Calculated properties

According to r²SCAN, Mn<sub>4</sub>P<sub>6</sub>ON<sub>12</sub> in #217 (evaluated at temperature T = 300 K) has a coherences' conductivity κ<sub>C</sub> as a percentage of total lattice thermal conductivity of 1. According to r2SCAN+rVV10, Hg(NH<sub>2</sub>)Cl in #51 (evaluated at temperature T = 300 K) has a coherences' conductivity κ<sub>C</sub> as a percentage of total lattice thermal conductivity of 8.